Calculated properties

PdCuIn2 [P63/mmc]; rev-vdW-DF2; formation enthalpy -0.15 eV atom⁻¹
Ti8MoC6Sb2 [Cm]; r²SCAN; formation enthalpy -0.81 eV atom⁻¹
Rb2Cu2TeS [Pmma]; HSE06+D3; computed minimum direct energy gap 1.89 eV; computed band gap with SOC 1.72 eV; ρ 5.29 g/cm³
Li3La3Ni2Ge(0001) surface [P-62m], spin polarization neglected; r²SCAN; surface energy γ 0.87 J/m2